DFT results

## ordered Cd0.4Hg0.4Zn0.2Te(100) [I-4m2, no. 119], film thickness 4.5 Å
r2SCAN results
electron affinity χ: 3.5 eV

## cubic ZnTe, Ga on the Zn site (Ga_{Zn}), 3.7% Ga substitution
DD-RSH-CAM results
remark: doubtful: the k-mesh, or the interpolation on it, may be too coarse
calculated widest band gap in the vicinity of the Fermi level: 1.333 eV
total spin magnetic moment of the cell: 1 μB
max. atomic spin moment ms: 0.260 μB
experiment: undoped ZnTe (F-43m): band gap 2.26 eV (bulk)

## RbKS [Pnma], (001) surface, 9.4 Å film
r2SCAN results
calculated lowest direct band-gap energy E_dir: 2.175 eV

## CoWP2 [P63/mmc], Al substituting for Co, 1 in 8
r²SCAN-L results
mean density of states in a window of roughly ±0.4 eV centred on EF: 0.404 states/eV per atom

## CoZr2Si2(010) [C2/m, no. 12], film thickness 5.8 Å
HSE06 results
work function Φ: 4.0 eV

## Rh5ZrSc4(110) [P4/mmm, no. 123], film thickness 6.8 Å
PET-OMat-S (machine-learned potential) results
surface energy per unit area: 1.5 J m-2

## Ag3AsS4 [Pmn2_1, no. 31], Ge on the As site (Ge_{As}), on 1 of 4 sublattice sites
HSE06 results
remark: doubtful: a missing or small moment may come from starting with too little spin, or none
calculated widest band gap in the vicinity of the Fermi level: 1.601 eV
calculated ε(lowest unoccupied) − ε(highest occupied): 0.000 eV

## Zn2Ba2PAsO(010) [Cm, no. 8], film thickness 6.1 Å
r2SCAN results
surface energy per unit area: 0.8 J m-2

## InAgMg2Se4 [I-42m, no. 121], Au on the Mg site (Au_{Mg}), 6.25% Au substitution
PBEsol+D3 results
remark: doubtful: the moment doesn't fit the electron count, so bands are partly filled on this k-mesh
total spin magnetic moment of the cell: 0.735 μB
max. atomic spin moment ms: 0.154 μB

## Sn2AlHf5 [C2/c, no. 15], Ta on the Hf site (Ta_{Hf}) (15-fold site), on 1 of 20 sublattice sites
HSE06 results
mean density of states in a window of roughly ±0.4 eV centred on EF: 0.580 states/eV per atom

## Ni5Co6Ir [Cmmm, no. 65], neutral Ni vacancy (V_{Ni}) (site 3 of 3), cell size N_atoms = 36
PBEsol results
mean density of states in a window of roughly ±0.4 eV centred on EF: 1.266 states/eV per atom
spin polarisation near the Fermi level: -50.52 %
total spin magnetic moment of the cell: 40.79 μB
max. atomic spin moment ms: 1.736 μB

## ordered Ta0.5Nb0.5W7 [Cmmm, no. 65], neutral Ta antisite on the W site (Ta_{W}) (site 2 of 6), 32-atom simulation cell, with respect to the elemental phases
PET-OMAD-S (machine-learned potential) results
E_form: -0.3 eV

## W2TaS4Te2 [Cm, no. 8]
LDA results
calculated bandgap: 0.0 eV

## Ga4Rh3IrLa2 [P-4m2, no. 115], neutral Ga vacancy (V_{Ga}) (next to 1 Ga, 2 Ir and 2 Rh), cell size N_atoms = 30
HSE06 results
mean density of states in a window of roughly ±0.4 eV centred on EF: 0.404 states/eV per atom

## RuTaZr, (110)-oriented slab, around 11 angstroms thick, outermost ruthenium swapped out for rhodium
LDA results
calculated bandgap: 0.0 eV

## IrNiSi [F-43m], (110) surface, 11.5 Å film
r²SCAN+rVV10 results
surface energy per unit area: 2.5 J m-2

## Ge9S9AsSe8, 2D sheet, dopants far apart
r2SCAN results
unit cell dimension a: 20.76 angstrom
lattice parameter b: 22.04 angstrom
separation of the outermost nuclei along the surface normal: 3.772 angstrom
shortest As–As distance: 4.854 angstrom

## HfTeSe4 [C2/m, no. 12], 2D sheet, 2 ML
HSE03+SOC results
calculated bandgap: 1.0 eV

## Ti3TaIn2 [P-3m1], (10-10) surface, 12.1 Å film
HISS results
remark: doubtful: it includes the strain energy of another functional's geometry
surface energy per unit area: 2.1 J m-2

## HfB12(001) [Fm-3m, no. 225], film thickness 7.3 Å
r²SCAN+rVV10 results
calculated bandgap: 0.0 eV

## ordered CaAuP0.5Sb0.5 [P3m1, no. 156], Te on the Sb site (Te_{Sb}), on 1 of 9 sublattice sites
vdW-DF-C09 results
remark: doubtful
mean density of states in a window of roughly ±0.4 eV centred on EF: 0.272 states/eV per atom

## chalcopyrite ZnSiP2 [I-42d], W substituting for Si, 1 in 8
AM05 results
remark: doubtful: the moment doesn't fit the electron count, so bands are partly filled on this k-mesh
total spin magnetic moment of the cell: 1.111 μB
max. atomic spin moment ms: 0.680 μB

## CuIr3La2P4 [C222, no. 21], Mn on the Ir site (Mn_{Ir}) (4-fold site), on 1 of 9 sublattice sites
r²SCAN+rVV10 results
mean density of states in a window of roughly ±0.4 eV centred on EF: 0.342 states/eV per atom
spin polarisation near the Fermi level: -2.29 %
total spin magnetic moment of the cell: 4.153 μB
max. atomic spin moment ms: 3.859 μB

## MnScSi [P4/nmm, no. 129]
r2SCAN results
total magnetic moment per atom: 0.8 Bohr magnetons per atom